{"compound": "CdCN2", "space_group": "R-3m", "method": "DFT-PBEsol", "calculated smallest direct gap [eV]": 2.370}
{"compound": "GaAlSb2", "space_group": "P-4m2", "system": "-1.2% biaxial strain in the (001) plane", "method": "DFT-r2SCAN", "electron effective mass [m_e]": 0.13}